{"formula": "gaseous Si(NMe2)3⁻", "case": "singlet, anion of: tris(dimethylamido)silicon", "xc": "ωB97X-D3(BJ)", "zero-point energy [eV]": 6.694}
{"formula": "adsorbed SiCl₂ on TMS-capped α-cristobalite SiO₂(101), 2.4 O-TMS/nm² and 2.4 OH/nm²", "case": "non-dissociative adsorption, θ = 0.61 nm⁻²", "xc": "RPBE-D3//r2SCAN+rVV10", "remark": "not checked against measurements; distant slab atoms move, so it may depend on the cell's size; one of several forms of this termination; at best metastable, as a reacted form is lower in r2SCAN+rVV10", "adsorption energy (negative if bound) [eV]": -0.52}
{"formula": "gaseous tris(diethylamido)gallium (Ga(NEt2)3)", "case": "Ga atom (bonded to 3 N), gas phase, single molecule", "xc": "RPBE ΔSCF on r2SCAN+rVV10 geometries", "remark": "its lab check passed, but lacked some of these elements; its calibration, in a metal, may not carry over", "core-level Ga 2p3/2 binding energy (from the vacuum level, calibrated to one measured line) [eV]": 1122.26}
{"formula": "bcc Mo Σ9 (114)[11̄0] symmetrical tilt grain boundary containing Ru", "case": "1.19 solute atoms/nm²", "xc": "RPBE", "remark": "the same calculation in r2SCAN missed its lab check", "segregation energy from its most stable site in bulk Mo (negative if bound) (most stable site) [eV]": -1.06}